Within r2SCAN+rVV10, a surface N atom (bonded to H and 2 Si, and to Al of the adsorbate; donating an H bond to N; 1.0 Å below the adsorbate-free surface's top heavy atom) beside intact adsorbed AlCl3 on amorphous Si₃N₄ slab terminated by NH₂ (4.3 nm⁻²) and NH (4.3 nm⁻²) (coverage 0.86 per nm²) (remark: one small patch, and a learned potential made the glass; the surface is metastable, as it has a lower form) is found to have a nitrogen–hydrogen bond length of 1.03 Å, a shortest N–Si bond of 1.84 Å, a longest N-Si bond distance of 1.85 Å, an interatomic distance of the N-Al bond (substrate to adsorbate) of 1.91 Å and a H-to-acceptor separation in the H bond donated to nitrogen of 2.40 Å.